Simulation summary

orthorhombic ordered Mo$_{0.5}$W$_{0.5}$Si$_2$ (010) surface (Cmmm, #65), 11.7 Å thick | DFT (PBEsol) | WF 4.49 eV
Ga2Al5 (R-3m) | DFT (PBE) | electronic density of states near the Fermi level (within about 0.4 eV) 0.407 states/eV per atom
trigonal HfTi$_2$CN$_2$ (P3m1, #156), neutral titanium vacancy (next to 3 C and 3 N), 24 atoms per supercell, pure elements as reference | DFT (PBEsol) | E$_f$ 6.03 eV
wurtzite mercury selenide (10$\bar{1}$0) surface, 7.5 Å thick | PET-OMAD-S (machine-learned potential) | E$_{surf}$ 0.15 J m-2
monoclinic ordered Zr$_{0.5}$Ti$_{0.5}$SeTe (Pm, #6), two-dimensional (2D) nanosheet, 1 monolayer | DFT (r2SCAN) | WF 5.05 eV
lead, (0001)-oriented film, ca. 12 Å thick, outermost lead exchanged for germanium | DFT (PBEsol) | electronic density of states near the Fermi level (within about 0.2 eV) 0.468 states/eV per atom
orthorhombic hafnium zirconium carbide HfZrC (100) surface (Pmn2$_1$, #31), 6.6 Å thick | DFT (PBEsol) (remark: doubtful: it includes the strain energy of another functional's geometry) | E$_{surf}$ 2.68 J m-2
monoclinic ordered Hf$_{0.5}$Zr$_{0.5}$Au$_2$ (100) surface (C2/m, #12), 17.4 Å thick | PET-OMAD-S (machine-learned potential) | E$_{surf}$ 1.63 J m-2
antimony selenide, substitutional iodine on the selenium site (site 1 of 3) in a sheet, dopant: I, 8.33% | hybrid DFT (HSE06) | theoretical HOMO-LUMO energy gap ΔE$_{HL}$ 0.793 eV | total magnetic moment per cell 1 μ_B | maximum atom-resolved spin moment 0.332 μ_B
monoclinic ordered In$_{0.5}$Sc$_{0.5}$N (Cm, #8) | r²SCAN+D3(BJ)-ATM | theoretical lowest direct bandgap 1.907 eV
B1 zinc oxide (001) surface, 8.5 Å thick | PBE+D3(BJ) | conduction band minimum below the vacuum level 4.36 eV; vs measured: ZnO (P63mc): electron affinity 4.35 eV (approximate)
monoclinic nickel aluminum fluoride NiAlF$_5$ (C2/m, #12), substitutional germanium on the aluminum site, 1-in-4 replacement | HSEsol (remark: doubtful) | theoretical maximum gap around the Fermi energy 3.063 eV
orthorhombic ordered Sn$_{0.5}$Si$_{0.5}$O$_2$ (010) surface (Cmmm, #65), 12.7 Å thick | DFT (LDA) | E$_{surf}$ 1.46 J m-2
monoclinic gallium aluminum arsenide Ga$_6$AlAs$_7$ (Cm, #8), neutral arsenic vacancy (site 6 of 7), 42 atoms per supercell | DFT (PBE) | theoretical HOMO-LUMO energy gap ΔE$_{HL}$ 0.000 eV
monoclinic ordered W$_{0.25}$Mo$_{0.75}$Se$_{0.25}$Te$_{1.75}$ (Pm, #6), two-dimensional (2D) nanosheet, 2 monolayers | PBE+D3(BJ) | electronic density of states near the Fermi level (within about 0.2 eV) 0.300 states/eV per atom
InAl3N4 (Cm), neutral Al vacancy (site 1 of 3), 32-atom cell | DFT (PBE) (remark: doubtful: the moment doesn't fit the electron count, so bands are partly filled on this k-mesh) | total magnetic moment per cell 2.07 μ_B | maximum atom-resolved spin moment 0.630 μ_B